Calculated properties

At the DFT-r2SCAN level, monoclinic CuO3V (space group C2/c) shows a volume of 13 Å³/atom.
According to DFT-r2SCAN, BaOsGa3 (space group Pm-3m) has a volume of 23 Å³/atom.
According to r2SCAN+rVV10, hexagonal Cr2Ge3Ti3 (space group P63/mcm) has a volume of 15 Å³/atom.
According to r2SCANh, Ag2CdSiS4 (space group I-42m) has a volume of 22 Å³/atom.